According to mBEEF, FeN4 [P-1] has an electronic density of states near the Fermi level (within about 0.2 eV) of 0.080 states/eV per atom and a highest spin moment of any atom of 0.000 μB.
According to hybrid DFT (HSE06), MnCuGa [P63/mmc, No. 194] (+2.4% biaxial strain parallel to (11-20)) has a calculated Eg of 0.00 eV.
According to hybrid DFT (HSE06), Ba2SiS4 [P21/m, No. 11] has a calculated Eg of 4.17 eV.
At the optB88-vdW level, Nb9Fe2Ru [C2/m, No. 12] shows a calculated Eg of 0.00 eV.